DFT results

Formula, Symmetry, Case, Functional, Formation energy with Fermi level at valence band top (charge +1) [eV], Formation energy with Fermi level at valence band top (charge 0) [eV]
BaMg2Bi2, P-3m1, "La on Ba's site, in the growth that favours it most", r2SCAN+rVV10 with HSE06 band edges, -0.70, 0.41